Computed values

| Formula | Symmetry | System | Method | Defect formation enthalpy ΔH_f [eV] |
|---|---|---|---|---|
| AgBi2O6Ru | R3 | neutral point defect H_i, 30-atom cell, from the pure elements | r2SCAN+rVV10 | -0.5 |